K2Li3Br5 (C2/m), neutral Br vacancy (site 3 of 3), 30-atom cell by TASK (remark: doubtful: the cell's symmetry or starting geometry may have kept it from a lower structure) -> total spin moment per cell 1 Bohr magnetons, maximum local spin moment 0.007 Bohr magnetons
ilmenite-type ZnGeO3 (R-3), Cr substituting for Ge, 1 in 8 by mBEEF -> total spin moment per cell 2 Bohr magnetons, maximum local spin moment 2.223 Bohr magnetons
Ba$_{3}$Cs$_{2}$Cu$_{2}$S$_{10}$Sb$_{2}$ (P-1), Ge incorporated on the Sb sublattice (Ge$_{\mathrm{Sb}}$), 1/4 substitution by M05-2X -> total spin moment per cell 1 Bohr magnetons, maximum local spin moment 0.201 Bohr magnetons
Cs$_{2}$ZrO$_{3}$ (cesium zirconate) (Cmcm), neutral Zr-site vacancy (V$_{\mathrm{Zr}}$), calculated in a cell of 36 atoms by PBEsol -> total spin moment per cell 4 Bohr magnetons, maximum local spin moment 1.136 Bohr magnetons
CdK$_{2}$Sn (Cmcm), neutral Sn-on-Cd antisite (Sn$_{\mathrm{Cd}}$), calculated in a cell of 32 atoms by r²SCAN+D3(BJ) (remark: doubtful: the moment doesn't fit the electron count, so bands are partly filled on this k-mesh) -> total spin moment per cell 1.25 Bohr magnetons, maximum local spin moment 0.177 Bohr magnetons
MgCd6S3Te4 (R3m), neutral Cd vacancy (site 3 of 6), 42-atom cell by PBEsol (remark: doubtful) -> total spin moment per cell 0.416 Bohr magnetons, maximum local spin moment 0.059 Bohr magnetons
PtNiCu2 (I4/mmm), neutral Ni-on-Cu antisite, 32-atom cell by r2SCAN (remark: doubtful) -> total spin moment per cell 2.108 Bohr magnetons
Ca$_{2}$MnN$_{4}$W (Pmn2$_{1}$), neutral N-site vacancy (V$_{\mathrm{N}}$) (site 2 of 3), calculated in a cell of 32 atoms by EV93 -> total spin moment per cell 1.003 Bohr magnetons, maximum local spin moment 4.196 Bohr magnetons
InGaSeTe (P63mc), Cd substituting for In, 1 in 8 by SCAN+rVV10 (remark: doubtful: the moment doesn't fit the electron count, so bands are partly filled on this k-mesh) -> total spin moment per cell 0.556 Bohr magnetons, maximum local spin moment 0.031 Bohr magnetons
Ruddlesden-Popper barium orthostannate (I4/mmm), Nb incorporated on the Sn sublattice (Nb$_{\mathrm{Sn}}$), 1/5 substitution by PBEsol (remark: doubtful) -> total spin moment per cell 0.147 Bohr magnetons, maximum local spin moment 0.040 Bohr magnetons
FeLa$_{2}$LiO$_{6}$ (R-3), neutral native O interstitial (O$_{\mathrm{i}}$), calculated in a cell of 40 atoms by r2SCAN (remark: not the ground state) -> total spin moment per cell 12 Bohr magnetons, maximum local spin moment 2.447 Bohr magnetons
rock-salt MgSe (Fm-3m), Sb substituting for Mg, 1 in 27 by r2SCAN -> total spin moment per cell 0.983 Bohr magnetons, maximum local spin moment 0.322 Bohr magnetons
Cl$_{2}$CuGaI$_{2}$ (P1), neutral Cu-site vacancy (V$_{\mathrm{Cu}}$), calculated in a cell of 36 atoms by HSE06 (remark: doubtful) -> total spin moment per cell 1 Bohr magnetons
KNaPtTe$_{2}$ (Cmc2$_{1}$), Cl incorporated on the Te sublattice (Cl$_{\mathrm{Te}}$) (7-fold site), 1/12 substitution by r2SCAN -> total spin moment per cell 1 Bohr magnetons, maximum local spin moment 0.216 Bohr magnetons
LiCd2GaS4 (I-42m), neutral Cd vacancy, 32-atom cell by LAK -> total spin moment per cell 2 Bohr magnetons, maximum local spin moment 0.279 Bohr magnetons
MgCd2Zn3Se6 (Cm), neutral Zn vacancy (site 3 of 3), 36-atom cell by r2SCAN (remark: doubtful: the moment doesn't fit the electron count, so bands are partly filled on this k-mesh) -> total spin moment per cell 1.244 Bohr magnetons, maximum local spin moment 0.182 Bohr magnetons